DFT results

## Sc-Co-Cu-Sn compound Sc2CoCuSn2 (space group P3m1), (10-12) facet
DFT (r2SCAN) results
remark: on the Co side of (10−12), C next to Co and Sc, H to Co
ΔE‡_diss(CH4*, r²SCAN): 0.84 eV
DFT-r2SCAN reaction barrier for CH4 dissociation starting from the free molecule and clean surface: 0.606 eV
transition-state (TS) energy for CH4 splitting at the r2SCAN level: 0.61 eV

## YMn7O12 (space group Im-3), (110) surface
DFT (r2SCAN) results
remark: on the first side of (110), C next to Mn, H to Mn and O
ΔE‡_diss(CH4*, r²SCAN): 0.87 eV
DFT-r2SCAN reaction barrier for CH4 dissociation starting from the free molecule and clean surface: 0.714 eV
transition-state (TS) energy for CH4 splitting at the r2SCAN level: 0.71 eV

## In3GaSb4 (space group I-42m), (102) surface
DFT (r2SCAN) results
remark: on (102), C next to Ga, H to Ga and Sb
ΔE‡_diss(CH4*, r²SCAN): 1.96 eV
DFT-r2SCAN reaction barrier for CH4 dissociation starting from the free molecule and clean surface: 1.867 eV
transition-state (TS) energy for CH4 splitting at the r2SCAN level: 1.87 eV

## Y12Ni6Sn (space group Im-3), (111) surface
DFT (r2SCAN) results
remark: on (111), C next to Y, H to Ni and Y
ΔE‡_diss(CH4*, r²SCAN): 0.83 eV
DFT-r2SCAN reaction barrier for CH4 dissociation starting from the free molecule and clean surface: 0.643 eV
r²SCAN co-adsorption energy of adjacent CH4 fragments: -1.12 eV
transition-state (TS) energy for CH4 splitting at the r2SCAN level: 0.64 eV

## In2AsP (space group P-4m2), (112) facet
DFT (r2SCAN) results
remark: on (112), C next to In, H to P
ΔE‡_diss(CH4*, r²SCAN): 1.68 eV
DFT-r2SCAN reaction barrier for CH4 dissociation starting from the free molecule and clean surface: 1.578 eV
r²SCAN co-adsorption energy of adjacent CH4 fragments: 0.22 eV
transition-state (TS) energy for CH4 splitting at the r2SCAN level: 1.58 eV

## WC-type hafnium monosulfide (space group P-6m2), (10-10) facet
DFT (r2SCAN) results
remark: on the Hf side of (10−10), next to Hf
ΔE‡_diss(CH4*, r²SCAN): 0.21 eV
r²SCAN co-adsorption energy of adjacent CH4 fragments: -1.94 eV
transition-state (TS) energy for CH4 splitting at the r2SCAN level: -0.12 eV

## platinum germanide PtGe4 (space group Ccce), (010) facet
DFT (r2SCAN) results
remark: on (010), C next to Ge, H to Ge and Pt
ΔE‡_diss(CH4*, r²SCAN): 1.75 eV
DFT-r2SCAN reaction barrier for CH4 dissociation starting from the free molecule and clean surface: 1.623 eV
transition-state (TS) energy for CH4 splitting at the r2SCAN level: 1.62 eV

## Sc2AuZn16 (space group R3m), (0001) surface
DFT (r2SCAN) results
remark: on the ScZn3 side of (0001), C next to Sc, H to Sc and Zn
ΔE‡_diss(CH4*, r²SCAN): 1.20 eV
DFT-r2SCAN reaction barrier for CH4 dissociation starting from the free molecule and clean surface: 1.085 eV
transition-state (TS) energy for CH4 splitting at the r2SCAN level: 1.09 eV

## alpha-tricadmium diphosphide, (101) facet
DFT (r2SCAN) results
remark: on (101), C next to Cd, H to Cd and P
ΔE‡_diss(CH4*, r²SCAN): 1.62 eV
DFT-r2SCAN reaction barrier for CH4 dissociation starting from the free molecule and clean surface: 1.53 eV
transition-state (TS) energy for CH4 splitting at the r2SCAN level: 1.53 eV

## manganese gallium vanadium selenide Mn3GaVSe8 (space group R3m), (01-12) facet
DFT (r2SCAN) results
remark: on the MnSe2 side of (01−12), C next to Mn, H to Se
ΔE‡_diss(CH4*, r²SCAN): 1.98 eV
DFT-r2SCAN reaction barrier for CH4 dissociation starting from the free molecule and clean surface: 1.925 eV
r²SCAN co-adsorption energy of adjacent CH4 fragments: 1.36 eV
transition-state (TS) energy for CH4 splitting at the r2SCAN level: 1.92 eV

## Sr-Zn compound SrZn (space group Pnma), (101) facet
DFT (r2SCAN) results
remark: on (101), C next to Sr, H to Sr and Zn
ΔE‡_diss(CH4*, r²SCAN): 1.22 eV
DFT-r2SCAN reaction barrier for CH4 dissociation starting from the free molecule and clean surface: 1.103 eV
r²SCAN co-adsorption energy of adjacent CH4 fragments: -0.29 eV
transition-state (TS) energy for CH4 splitting at the r2SCAN level: 1.10 eV

## Fe-Pd compound FePd8 (space group I4/mmm), (301) facet
DFT (r2SCAN) results
remark: on (301), next to Pd
ΔE‡_diss(CH4*, r²SCAN): 0.88 eV
DFT-r2SCAN reaction barrier for CH4 dissociation starting from the free molecule and clean surface: 0.766 eV
r²SCAN co-adsorption energy of adjacent CH4 fragments: 0.37 eV
transition-state (TS) energy for CH4 splitting at the r2SCAN level: 0.77 eV

## scandium platinum germanide Sc5Pt4Ge6 (space group Immm), (011) facet
DFT (r2SCAN) results
remark: on the ScGe side of (011), C next to Sc, H to Ge and Sc
ΔE‡_diss(CH4*, r²SCAN): 1.08 eV
DFT-r2SCAN reaction barrier for CH4 dissociation starting from the free molecule and clean surface: 0.878 eV
r²SCAN co-adsorption energy of adjacent CH4 fragments: 0.29 eV
transition-state (TS) energy for CH4 splitting at the r2SCAN level: 0.88 eV

## Heusler Ni2HfAl (space group Fm-3m), (110) surface
DFT (r2SCAN) results
remark: on (110), C next to Hf, H to Hf and Ni
ΔE‡_diss(CH4*, r²SCAN): 0.78 eV
DFT-r2SCAN reaction barrier for CH4 dissociation starting from the free molecule and clean surface: 0.511 eV
r²SCAN co-adsorption energy of adjacent CH4 fragments: -0.37 eV
transition-state (TS) energy for CH4 splitting at the r2SCAN level: 0.51 eV

## samarium gallium selenide Sm2Ga2Se (space group R-3m), (01-15) facet
DFT (r2SCAN) results
remark: on (01−15), C next to Sm, H to Ga and Sm
ΔE‡_diss(CH4*, r²SCAN): 1.40 eV
DFT-r2SCAN reaction barrier for CH4 dissociation starting from the free molecule and clean surface: 1.213 eV
r²SCAN co-adsorption energy of adjacent CH4 fragments: 0.68 eV
transition-state (TS) energy for CH4 splitting at the r2SCAN level: 1.21 eV

## scandium germanide Sc4Ge3 (space group I-43d), (100) facet
DFT (r2SCAN) results
remark: on the second side of (100), C next to Sc, H to Ge and Sc
ΔE‡_diss(CH4*, r²SCAN): 1.11 eV
DFT-r2SCAN reaction barrier for CH4 dissociation starting from the free molecule and clean surface: 0.695 eV
r²SCAN co-adsorption energy of adjacent CH4 fragments: 0.07 eV
transition-state (TS) energy for CH4 splitting at the r2SCAN level: 0.69 eV

## Hf5Ge3 (space group P63/mcm), (0001) surface
DFT (r2SCAN) results
remark: on the Hf side of (0001), next to Hf
ΔE‡_diss(CH4*, r²SCAN): 0.45 eV
DFT-r2SCAN reaction barrier for CH4 dissociation starting from the free molecule and clean surface: 0.151 eV
r²SCAN co-adsorption energy of adjacent CH4 fragments: -1.41 eV
transition-state (TS) energy for CH4 splitting at the r2SCAN level: 0.15 eV

## Y2Au (space group Pnma), (210) surface
DFT (r2SCAN) results
remark: on (210), C next to Y, H to Au and Y
ΔE‡_diss(CH4*, r²SCAN): 0.85 eV
DFT-r2SCAN reaction barrier for CH4 dissociation starting from the free molecule and clean surface: 0.572 eV
r²SCAN co-adsorption energy of adjacent CH4 fragments: -0.68 eV
transition-state (TS) energy for CH4 splitting at the r2SCAN level: 0.57 eV

## Sc2MgSi2 (space group P4/mbm), (201) surface
DFT (r2SCAN) results
remark: on (201), C next to Sc, H to Sc and Si
ΔE‡_diss(CH4*, r²SCAN): 0.94 eV
DFT-r2SCAN reaction barrier for CH4 dissociation starting from the free molecule and clean surface: 0.754 eV
transition-state (TS) energy for CH4 splitting at the r2SCAN level: 0.75 eV

## platinum boride Pt6B (space group C2/c), (001) facet
DFT (r2SCAN) results
remark: on (001), next to Pt
ΔE‡_diss(CH4*, r²SCAN): 0.80 eV
DFT-r2SCAN reaction barrier for CH4 dissociation starting from the free molecule and clean surface: 0.708 eV
r²SCAN co-adsorption energy of adjacent CH4 fragments: -0.02 eV
transition-state (TS) energy for CH4 splitting at the r2SCAN level: 0.71 eV

## SnSi23 (space group Pm-3n), (111) surface
DFT (r2SCAN) results
remark: on the Si side of (111), next to Si
ΔE‡_diss(CH4*, r²SCAN): 1.05 eV
DFT-r2SCAN reaction barrier for CH4 dissociation starting from the free molecule and clean surface: 0.981 eV
r²SCAN co-adsorption energy of adjacent CH4 fragments: -1.06 eV
transition-state (TS) energy for CH4 splitting at the r2SCAN level: 0.98 eV

## LiZn2Ga (space group Pmmn), (001) surface
DFT (r2SCAN) results
remark: on (001), C next to Li, H to Li and Zn
ΔE‡_diss(CH4*, r²SCAN): 2.26 eV
DFT-r2SCAN reaction barrier for CH4 dissociation starting from the free molecule and clean surface: 2.156 eV
transition-state (TS) energy for CH4 splitting at the r2SCAN level: 2.16 eV

## potassium gallium antimonide KGaSb4 (space group Pnma), (101) facet
DFT (r2SCAN) results
remark: on (101), next to Sb
ΔE‡_diss(CH4*, r²SCAN): 2.49 eV
DFT-r2SCAN reaction barrier for CH4 dissociation starting from the free molecule and clean surface: 2.337 eV
r²SCAN co-adsorption energy of adjacent CH4 fragments: 0.71 eV
transition-state (TS) energy for CH4 splitting at the r2SCAN level: 2.34 eV

## TbSe2 (space group P4/nmm), (001) surface
DFT (r2SCAN) results
remark: on (001), C next to Tb, H to Se
ΔE‡_diss(CH4*, r²SCAN): 2.64 eV
DFT-r2SCAN reaction barrier for CH4 dissociation starting from the free molecule and clean surface: 2.565 eV
r²SCAN co-adsorption energy of adjacent CH4 fragments: 2.42 eV
transition-state (TS) energy for CH4 splitting at the r2SCAN level: 2.57 eV